Q: What does r2SCAN give for Zn2Mg3Ca3 (P-62m)?
A: The ρλ along the worst axis is 14.0 ×10⁻¹⁶ Ω m².